Calculated properties

We ran HISS on the (100) face of SnPtRuSc in I4̄m2 (8.6 Å slab) (remark: doubtful: it includes the strain energy of another functional's geometry) and found that its surface energy is 1.88 J m-2.
We ran r2SCAN+SOC on the (110) face of NbHf₂CN₂ in I4mm (11.2 Å slab) (remark: doubtful: it includes the strain energy of another functional's geometry) and found that its surface energy is 1.60 J m-2.
When the (110) face of In₅ZnMg₄ in P4/mmm (6.7 Å slab) is calculated with LDA (remark: doubtful: it includes the strain energy of another functional's geometry), the surface energy is 0.70 J m-2.
When the (100) face of Ni₂TiHfSi₂ in Pmn2₁ (5.5 Å slab) is calculated with r2SCAN, the surface energy is 2.63 J m-2.